Simulation summary

With r2SCAN+rVV10, we obtain for the reaction AsH3 → AsH2* + H* (opening one of the surface's Si-O bonds) on dried amorphous SiO2, with strained, exposed Si and 1.4 free OH per nm² (1.45 nm² cell) (remark: one patch of a glass that a learned potential made; the slab has a lower form) a dTS(As–O) of the bond formed in the reaction of 2.21 angstrom, a dTS(H–Si) of the bond formed in the reaction of 1.57 angstrom, a dTS(As–H) of the bond cleaved in the reaction of 1.88 angstrom, a dTS(O–Si) of the bond cleaved in the reaction of 1.89 angstrom and a lower bound on the imaginary frequency of the transition state of 370 cm-1.